Relaxed structures from a DFT study of As on Ga's site at the perfect screw dislocation in GaAs (F-43m)

They can include metastable forms and reference structures, such as a clean host or a free molecule. Learned potentials proposed many of the starting structures, and made any amorphous part.

The defect in the dipole's cell (As289Ga287, charge -2), relaxed in r2SCAN:
576
Lattice="21.2493 -19.6576 2.0034 20.655 19.6576 -2.0062 0 0 16.0337" pbc="T T T"
Ga 30.11 10.234 -0.959
As 13.842 9.355 -0.756
Ga 13.84 6.903 -0.684
As 27.776 9.474 -0.746
As 25.466 6.187 -0.566
Ga 16.159 10.182 -0.598
Ga 23.13 10.258 -0.565
As 16.159 12.632 -0.556
Ga 25.433 13.559 -0.585
As 18.515 6.119 -0.508
Ga 20.826 6.961 -0.49
As 20.817 9.416 -0.528
As 23.121 12.715 -0.5
Ga 18.465 13.475 -0.466
Ga 18.542 3.668 -0.366
As 18.441 15.927 -0.312
Ga 20.735 16.783 -0.282
Ga 40.709 0.392 0.047
As 20.651 19.232 -0.007
Ga 33.765 0.279 0.109
Ga 5.788 0.486 0.122
Ga 29.896 0.626 0.13
Ga 14.122 -2.955 0.381
Ga 28.01 -2.831 0.428
As 5.687 2.926 0.39
Ga 35.985 3.607 0.466
Ga 8.002 3.705 0.619
As 11.853 -3.881 0.697
As 33.69 2.741 0.655
As 8.011 6.17 0.727
As 30.418 -6.935 0.808
Ga 11.813 -6.297 0.78
Ga 31.297 6.943 0.916
As 10.339 9.413 0.967
As 31.293 9.406 0.994
As 9.461 -6.967 1.129
Ga 10.331 6.955 1.053
Ga 32.742 -6.155 1.168
As 32.729 -3.706 1.193
As 28.941 6.267 1.225
Ga 12.67 10.194 1.206
As 12.726 2.786 1.325
Ga 28.939 3.845 1.278
Ga 26.618 10.283 1.3
As 15.021 6.089 1.363
Ga 24.305 6.996 1.449
As 17.33 9.375 1.423
As 24.3 9.453 1.426
As 26.619 12.745 1.373
Ga 14.987 13.454 1.437
Ga 7.042 -2.766 1.536
Ga 15.031 3.633 1.512
As 21.993 6.153 1.523
Ga 17.336 6.922 1.472
Ga 19.642 10.215 1.476
As 19.632 12.668 1.531
Ga 21.938 13.513 1.529
As 4.743 -3.639 1.594
Ga 35.032 -2.931 1.601
As 26.654 2.918 1.565
As 10.71 -0.566 1.663
As 19.71 2.847 1.675
Ga 22.014 3.697 1.658
As 21.905 15.965 1.69
Ga 26.576 0.453 1.838
Ga 12.943 0.372 1.915
As 17.495 -0.456 2.018
As 24.319 -0.399 1.965
Ga 2.272 0.437 2.018
Ga 19.788 0.4 1.96
As 34.937 -0.504 2.08
As 6.958 -0.331 2.103
Ga 37.23 0.348 2.077
As 19.999 -16.812 2.315
Ga 22.3 -15.957 2.321
As 22.201 -3.691 2.275
Ga 17.57 -2.908 2.268
Ga 24.509 -2.839 2.303
As 19.925 -6.989 2.439
Ga 22.237 -6.144 2.436
As 15.268 -3.755 2.402
As 37.165 2.8 2.425
Ga 4.529 3.734 2.412
As 22.281 -13.502 2.452
Ga 17.625 -12.746 2.508
Ga 24.592 -12.661 2.518
As 24.593 -10.204 2.541
Ga 19.935 -9.445 2.494
Ga 15.28 -6.21 2.542
As 29.269 -3.623 2.535
As 15.314 -13.583 2.613
As 17.622 -10.286 2.551
As 26.912 -6.902 2.583
Ga 10.611 -2.913 2.617
Ga 26.907 -9.354 2.666
Ga 29.244 -6.081 2.747
As 29.949 0.629 2.694
As 9.174 3.016 2.72
Ga 12.967 -9.484 2.77
As 12.97 -7.031 2.78
Ga 32.541 3.618 2.757
As 32.468 6.089 2.861
Ga 31.58 -2.776 3.139
Ga 9.075 0.612 3.07
As 11.524 6.113 3.126
Ga 30.117 10.239 3.052
As 33.923 -7.017 3.195
Ga 8.292 -6.1 3.198
As 30.148 3.012 3.234
Ga 11.523 3.648 3.223
As 13.843 9.369 3.25
Ga 13.846 6.916 3.325
Ga 27.781 7.012 3.282
As 27.784 9.467 3.277
As 8.316 -3.628 3.371
As 25.468 6.185 3.448
Ga 16.16 10.189 3.41
Ga 23.124 10.252 3.446
Ga 25.428 13.55 3.416
As 18.506 6.11 3.5
Ga 20.818 6.955 3.518
As 20.811 9.41 3.48
As 16.155 12.64 3.452
As 23.116 12.708 3.507
Ga 18.462 13.48 3.544
As 36.222 -3.758 3.592
As 16.216 2.81 3.579
Ga 18.53 3.655 3.644
Ga 25.487 3.728 3.565
Ga 38.516 -2.912 3.714
Ga 3.545 -2.833 3.658
As 23.182 2.886 3.682
As 18.436 15.932 3.698
Ga 20.73 16.787 3.73
As 27.85 -0.325 3.834
As 38.464 -0.464 4.012
As 3.386 -0.393 4.002
As 20.949 -0.428 3.986
Ga 16.259 0.371 3.961
Ga 23.226 0.435 3.956
Ga 40.744 0.394 4.041
As 20.65 19.235 4.021
As 13.931 -0.483 4.066
Ga 5.651 0.442 4.082
Ga 21.036 -2.878 4.25
Ga 33.714 0.291 4.152
As 23.477 -16.771 4.3
As 18.735 -3.732 4.286
As 31.402 -0.575 4.254
Ga 18.813 -16.009 4.355
Ga 18.76 -6.186 4.437
As 25.723 -3.619 4.365
Ga 14.078 -2.928 4.388
Ga 28.067 -2.79 4.432
As 5.708 2.911 4.399
As 18.799 -13.548 4.491
As 25.763 -13.469 4.528
Ga 21.109 -12.7 4.466
As 21.107 -10.241 4.5
Ga 23.423 -9.395 4.529
As 16.451 -7.028 4.532
As 23.42 -6.936 4.464
Ga 25.741 -6.085 4.546
Ga 35.96 3.596 4.495
Ga 16.454 -9.485 4.573
Ga 14.143 -12.777 4.664
Ga 28.077 -12.641 4.693
As 14.142 -10.321 4.726
As 28.083 -10.189 4.692
As 11.745 -3.665 4.683
As 33.652 2.745 4.698
Ga 7.995 3.84 4.678
As 7.988 6.261 4.75
As 30.422 -6.94 4.819
Ga 11.76 -6.151 4.781
Ga 30.411 -9.393 4.917
Ga 31.292 6.918 4.937
As 10.342 9.424 4.975
As 31.289 9.386 5
As 9.453 -6.951 5.145
Ga 10.335 6.969 5.057
Ga 32.761 -6.188 5.165
As 32.759 -3.76 5.186
As 28.967 6.134 5.224
Ga 12.672 10.198 5.219
Ga 26.606 10.289 5.305
As 12.718 2.736 5.364
Ga 28.955 3.659 5.393
As 15.013 6.074 5.373
As 17.327 9.371 5.43
As 24.295 9.446 5.434
As 26.602 12.741 5.383
Ga 7.059 -2.807 5.51
Ga 15.027 3.611 5.531
As 21.988 6.153 5.531
Ga 17.33 6.915 5.48
Ga 24.3 6.988 5.461
Ga 19.641 10.215 5.484
As 19.635 12.67 5.537
Ga 14.986 13.455 5.45
Ga 21.944 13.518 5.536
As 4.747 -3.654 5.594
Ga 35.046 -2.928 5.602
As 26.631 2.908 5.586
Ga 9.038 0.561 5.676
As 19.71 2.847 5.68
Ga 22.015 3.699 5.667
As 21.914 15.973 5.695
Ga 19.774 0.396 5.937
Ga 26.729 0.467 5.879
As 17.492 -0.465 5.963
As 35.027 -0.5 6.049
As 6.831 -0.386 6.033
As 24.419 -0.386 5.968
Ga 37.29 0.344 6.049
Ga 12.845 0.331 6.129
Ga 2.28 0.438 6.066
As 20.003 -16.813 6.322
Ga 22.301 -15.962 6.325
As 22.21 -3.686 6.286
Ga 17.56 -2.913 6.263
Ga 24.518 -2.831 6.315
Ga 22.24 -6.142 6.446
As 15.26 -3.765 6.383
As 37.176 2.792 6.431
Ga 4.527 3.732 6.394
As 22.287 -13.505 6.459
Ga 17.617 -12.75 6.52
Ga 24.597 -12.659 6.526
As 24.594 -10.204 6.548
Ga 19.933 -9.445 6.505
As 19.926 -6.988 6.452
Ga 15.276 -6.22 6.537
As 15.304 -13.591 6.636
As 17.619 -10.288 6.565
As 26.916 -6.913 6.589
As 29.273 -3.622 6.569
Ga 12.96 -9.492 6.747
Ga 26.914 -9.37 6.668
As 12.959 -7.034 6.728
As 9.168 2.876 6.652
Ga 29.244 -6.079 6.755
Ga 10.608 -3.014 6.829
Ga 32.432 3.593 6.833
As 32.462 6.076 6.883
As 10.692 -0.588 7.083
As 11.508 6.111 7.129
Ga 30.11 10.227 7.056
As 33.924 -7.018 7.213
Ga 8.27 -6.109 7.217
Ga 31.619 -2.891 7.16
As 31.738 -0.49 7.159
Ga 11.478 3.649 7.198
Ga 27.783 7 7.248
As 30.118 2.837 7.346
Ga 13.839 6.905 7.33
As 13.84 9.357 7.257
As 27.78 9.453 7.261
As 8.272 -3.651 7.409
Ga 16.157 10.183 7.418
Ga 25.431 13.56 7.43
As 18.513 6.12 7.509
As 25.469 6.174 7.452
Ga 20.824 6.962 7.528
As 20.815 9.417 7.489
Ga 23.128 10.259 7.452
As 16.157 12.633 7.459
As 23.119 12.716 7.517
As 36.224 -3.757 7.603
As 16.241 2.814 7.594
Ga 25.49 3.717 7.608
Ga 18.463 13.477 7.55
Ga 38.514 -2.91 7.728
Ga 3.559 -2.824 7.66
As 23.177 2.882 7.689
Ga 18.541 3.668 7.651
As 18.44 15.928 7.705
Ga 20.734 16.784 7.735
As 27.784 -0.41 7.938
Ga 23.221 0.429 7.932
As 38.439 -0.465 8.034
As 3.487 -0.381 8.021
As 20.923 -0.424 7.98
Ga 16.423 0.378 7.963
As 20.649 19.233 8.008
As 14.182 -0.505 8.053
Ga 40.715 0.394 8.055
Ga 5.787 0.486 8.139
Ga 33.776 0.258 8.152
As 23.472 -16.768 8.313
As 18.723 -3.724 8.291
Ga 21.028 -2.873 8.253
Ga 18.815 -16.006 8.362
Ga 18.752 -6.18 8.445
As 25.689 -3.664 8.374
Ga 14.121 -2.956 8.398
Ga 29.983 0.522 8.406
As 5.687 2.926 8.407
As 18.802 -13.548 8.497
As 25.764 -13.47 8.539
Ga 21.11 -12.704 8.47
As 21.106 -10.248 8.507
Ga 23.418 -9.406 8.538
As 16.44 -7.02 8.541
As 23.409 -6.953 8.473
Ga 28.006 -2.829 8.45
Ga 35.964 3.6 8.495
Ga 16.444 -9.479 8.583
Ga 25.725 -6.113 8.552
Ga 8.001 3.704 8.636
Ga 14.125 -12.763 8.679
Ga 28.071 -12.624 8.736
As 14.124 -10.294 8.735
As 28.079 -10.178 8.718
As 11.852 -3.883 8.713
As 33.673 2.732 8.702
As 8.01 6.169 8.745
As 30.42 -6.943 8.83
Ga 11.811 -6.3 8.796
Ga 30.412 -9.397 8.929
Ga 31.292 6.946 8.941
As 10.34 9.41 8.986
As 31.294 9.409 9.012
As 9.461 -6.973 9.144
Ga 10.33 6.953 9.071
Ga 32.753 -6.189 9.184
As 32.763 -3.755 9.209
As 28.943 6.251 9.237
Ga 12.673 10.184 9.227
As 12.725 2.787 9.342
Ga 28.97 3.823 9.316
Ga 26.62 10.278 9.307
As 15.019 6.091 9.38
As 17.328 9.376 9.44
As 24.3 9.451 9.439
As 26.619 12.741 9.383
Ga 15.03 3.636 9.529
As 21.994 6.152 9.538
Ga 17.334 6.923 9.488
Ga 24.308 6.994 9.463
Ga 19.64 10.216 9.493
As 19.63 12.67 9.548
Ga 14.989 13.447 9.457
Ga 21.936 13.514 9.546
As 4.741 -3.638 9.611
Ga 35.052 -2.941 9.618
Ga 7.04 -2.767 9.553
As 26.674 2.894 9.589
As 10.709 -0.567 9.68
As 19.71 2.847 9.691
Ga 22.015 3.695 9.676
As 21.902 15.967 9.708
Ga 12.943 0.372 9.931
Ga 26.616 0.416 9.893
As 17.495 -0.456 10.033
As 24.335 -0.4 9.981
Ga 2.27 0.437 10.035
Ga 19.788 0.399 9.975
As 34.996 -0.516 10.089
As 6.956 -0.331 10.121
Ga 37.267 0.35 10.085
As 20 -16.812 10.331
Ga 22.3 -15.957 10.337
As 22.199 -3.694 10.291
Ga 17.57 -2.907 10.284
Ga 24.505 -2.84 10.322
As 15.268 -3.754 10.418
As 37.171 2.8 10.441
Ga 4.529 3.734 10.429
As 22.281 -13.502 10.468
Ga 17.622 -12.748 10.525
Ga 24.591 -12.661 10.534
Ga 19.933 -9.447 10.511
As 19.923 -6.991 10.455
Ga 22.235 -6.146 10.452
As 15.312 -13.587 10.634
As 17.621 -10.288 10.568
As 24.592 -10.205 10.558
As 26.912 -6.906 10.6
Ga 15.28 -6.208 10.559
As 29.268 -3.624 10.555
Ga 10.612 -2.913 10.633
Ga 26.906 -9.355 10.683
As 9.173 3.015 10.737
Ga 12.967 -9.481 10.788
As 12.97 -7.029 10.797
Ga 29.243 -6.076 10.763
Ga 32.486 3.646 10.803
Ga 30.039 0.629 10.853
As 32.48 6.112 10.882
Ga 31.605 -2.832 11.135
Ga 9.074 0.611 11.088
As 11.524 6.112 11.144
Ga 30.117 10.246 11.067
As 33.927 -7.033 11.22
Ga 8.291 -6.101 11.212
Ga 11.522 3.647 11.241
As 30.137 3.024 11.283
Ga 13.847 6.915 11.345
Ga 27.781 7.023 11.285
As 13.843 9.368 11.273
As 27.784 9.476 11.287
As 8.316 -3.629 11.386
Ga 16.16 10.187 11.43
Ga 25.429 13.548 11.43
As 18.506 6.11 11.516
As 25.471 6.184 11.459
Ga 20.819 6.955 11.532
As 20.812 9.41 11.495
Ga 23.125 10.252 11.459
As 16.155 12.638 11.473
As 23.117 12.708 11.522
As 36.227 -3.766 11.616
As 16.216 2.811 11.595
Ga 25.496 3.724 11.568
Ga 18.461 13.48 11.563
Ga 38.518 -2.914 11.734
Ga 3.543 -2.832 11.675
As 23.186 2.886 11.695
Ga 18.529 3.655 11.66
As 18.434 15.932 11.72
Ga 20.728 16.787 11.75
As 27.913 -0.312 11.878
As 38.472 -0.466 12.035
As 3.383 -0.393 12.021
As 20.949 -0.427 12
Ga 16.26 0.372 11.977
Ga 23.227 0.434 11.962
As 20.647 19.235 12.045
As 13.932 -0.482 12.083
Ga 33.772 0.267 12.143
Ga 5.649 0.442 12.1
Ga 40.749 0.394 12.062
As 31.55 -0.663 12.167
As 23.477 -16.771 12.316
As 18.735 -3.73 12.302
Ga 21.035 -2.877 12.264
Ga 18.815 -16.006 12.371
As 25.718 -3.629 12.378
Ga 14.079 -2.927 12.405
Ga 28.037 -2.744 12.419
As 5.707 2.911 12.416
As 18.801 -13.546 12.508
As 25.762 -13.469 12.545
Ga 21.11 -12.7 12.483
As 21.107 -10.242 12.517
Ga 23.422 -9.396 12.546
As 16.454 -7.023 12.548
As 23.417 -6.939 12.48
Ga 18.762 -6.183 12.454
Ga 35.959 3.599 12.508
Ga 16.458 -9.478 12.59
Ga 25.736 -6.086 12.56
Ga 14.146 -12.763 12.682
Ga 28.076 -12.641 12.71
As 14.148 -10.309 12.744
As 28.082 -10.19 12.709
As 11.745 -3.662 12.699
As 33.66 2.734 12.694
Ga 7.995 3.84 12.695
As 30.423 -6.941 12.836
Ga 11.761 -6.148 12.797
As 7.988 6.261 12.767
Ga 30.409 -9.393 12.934
Ga 31.29 6.938 12.946
As 10.343 9.424 12.992
As 31.291 9.402 13.018
Ga 10.335 6.969 13.075
As 9.454 -6.946 13.161
Ga 32.768 -6.208 13.197
As 32.766 -3.791 13.204
Ga 12.673 10.195 13.245
Ga 28.953 3.736 13.335
As 28.953 6.195 13.253
Ga 26.607 10.291 13.319
As 12.719 2.736 13.381
As 15.015 6.073 13.392
As 17.33 9.37 13.448
As 24.296 9.449 13.448
As 26.603 12.743 13.398
Ga 7.06 -2.808 13.526
Ga 15.028 3.61 13.549
As 21.989 6.154 13.546
Ga 17.332 6.914 13.498
Ga 24.301 6.991 13.469
Ga 19.643 10.214 13.501
Ga 14.985 13.453 13.472
As 4.748 -3.655 13.609
Ga 35.042 -2.939 13.625
As 26.644 2.925 13.592
As 19.637 12.669 13.555
Ga 21.946 13.517 13.552
Ga 9.037 0.56 13.693
As 19.71 2.848 13.695
Ga 22.016 3.7 13.676
As 21.916 15.972 13.712
Ga 26.71 0.473 13.825
As 17.492 -0.463 13.98
As 6.83 -0.386 14.049
As 24.409 -0.381 13.983
Ga 19.774 0.398 13.95
As 35.04 -0.505 14.073
Ga 12.847 0.331 14.146
Ga 37.298 0.34 14.077
Ga 2.279 0.438 14.087
As 20.006 -16.813 14.337
Ga 22.304 -15.961 14.342
As 22.209 -3.685 14.302
Ga 17.562 -2.911 14.28
Ga 24.516 -2.827 14.32
As 15.262 -3.762 14.4
As 37.184 2.793 14.44
Ga 4.527 3.733 14.412
As 22.288 -13.504 14.475
Ga 17.62 -12.747 14.536
Ga 24.598 -12.657 14.543
Ga 19.934 -9.443 14.522
As 19.927 -6.986 14.468
Ga 22.24 -6.14 14.461
As 15.309 -13.588 14.649
As 17.622 -10.285 14.582
As 24.595 -10.202 14.565
As 26.916 -6.91 14.603
Ga 15.278 -6.216 14.554
As 29.254 -3.611 14.562
Ga 26.915 -9.368 14.684
As 12.961 -7.026 14.745
As 9.169 2.876 14.669
Ga 12.963 -9.482 14.763
Ga 29.243 -6.07 14.766
Ga 10.609 -3.013 14.846
Ga 32.461 3.6 14.813
As 32.462 6.083 14.887
Ga 31.591 -2.884 15.138
As 10.693 -0.587 15.101
As 31.703 -0.459 15.141
As 11.509 6.11 15.146
As 33.923 -7.02 15.246
Ga 8.271 -6.107 15.234
Ga 11.479 3.649 15.215
As 30.102 2.938 15.328
Ga 27.773 7.028 15.268
As 8.273 -3.649 15.426
As 36.217 -3.758 15.628
As 16.242 2.813 15.611
Ga 25.484 3.732 15.597
Ga 3.561 -2.826 15.677
As 23.176 2.888 15.703
Ga 38.508 -2.911 15.75
As 27.729 -0.41 15.93
Ga 23.214 0.435 15.939
As 3.489 -0.382 16.038
As 20.92 -0.422 15.997
Ga 16.424 0.378 15.98
As 14.183 -0.505 16.07
As 38.43 -0.466 16.067
As 23.473 -16.768 16.331
As 18.724 -3.723 16.309
Ga 21.029 -2.872 16.269
Ga 18.822 -16.005 16.376
As 25.689 -3.657 16.386
As 18.804 -13.547 16.513
Ga 21.112 -12.702 16.487
As 21.108 -10.246 16.524
As 23.411 -6.949 16.489
Ga 18.753 -6.179 16.462
As 25.765 -13.469 16.557
Ga 16.446 -9.477 16.599
Ga 23.421 -9.403 16.554
As 16.441 -7.018 16.558
Ga 25.728 -6.109 16.566
Ga 14.129 -12.759 16.689
As 14.126 -10.29 16.75
As 28.08 -10.174 16.735
Ga 28.072 -12.622 16.753
Ga 30.414 -9.392 16.944
